According to r2SCAN+SOC, Ca2InGaN2 (space group P4mm) (at 3 GPa) has a V/N of 16.4 A^3/atom.

At the DFT (r2SCAN) level, In₄As₃Bi (space group P-43m, No. 215) shows an enthalpy of formation of -0.28 eV per atom.